DFT results

GGA-PBEsol gives the tungsten manganese cobalt phosphide W$_{3}$MnCo$_{4}$P$_{4}$ (Pm) (-0.8% isotropic strain within the (010) plane) (remark: doubtful) an ε$_{zz}$ (z normal to the (010) plane) of 0.926 %. GGA-PBEsol gives the tantalum niobium oxide TaNbO$_{5}$ (Pmc2$_{1}$) (+1.2% isotropic strain within the (010) plane) an ε$_{zz}$ (z normal to the (010) plane) of 0.168 %. GGA-PBE predicts that RuPtGeSi (P21) (+3% biaxial strain in the (010) plane) has an ε$_{zz}$ (z normal to the (010) plane) of -3.244 %. GGA-PBE gives GeSi2O6 (C2) (+1.5% biaxial strain in the (010) plane) an ε$_{zz}$ (z normal to the (010) plane) of -0.469 %. GGA-PBE gives ordered Hf$_{0.5}$Ti$_{0.5}$O$_{2}$ (C2/m) (+3% isotropic strain within the (010) plane) an ε$_{zz}$ (z normal to the (010) plane) of -2.611 %. DFT-LDA predicts that Hf2ZrNbO8 (Pmm2) (-2.4% biaxial strain in the (010) plane) has an ε$_{zz}$ (z normal to the (010) plane) of 1.913 %.